When the half-Heusler HfPbPt(110) surface (film thickness 4.5 Å) is calculated with HISS, the ionization potential is 4.2 eV.